{"formula": "Ru7Ba2O18", "sg": "P-1", "xc": "DFT-r2SCAN", "maximum sphere-projected spin moment [Bohr magnetons]": 1.20}
{"formula": "Sc2Ag5F12", "sg": "C2/m", "xc": "DFT-r2SCAN", "maximum sphere-projected spin moment [Bohr magnetons]": 0.54}
{"formula": "LiHgZn2F8", "sg": "Cmmm", "xc": "DFT-r2SCAN", "maximum sphere-projected spin moment [Bohr magnetons]": 0.28}
{"formula": "Tl2Cr2AsS6", "sg": "C2/m", "xc": "DFT-r2SCAN", "maximum sphere-projected spin moment [Bohr magnetons]": 2.65}